[r2SCAN+rVV10] InN (10-10) surface, otherwise clean, reaction GaCl2* → GaCl* + Cl* (decomposition of an adsorbed fragment; the group's Cl moves to a surface In atom that is three or more bonds from its site, and its Ga atom bonds to a surface N atom that is two bonds from its site) at two bonded surface atoms (In-H and N-GaCl2), lateral cell area of 1.61 nm² (remark: the surface rearranged as it relaxed): Cl-In distance at the transition state (a bond that the reaction forms) = 4.16 Å, Ga-N distance at the transition state (a bond that the reaction forms) = 2.72 Å, Ga-Cl distance at the transition state (a bond that the reaction breaks) = 3.33 Å, lower bound on the transition state's imaginary frequency = 55 cm-1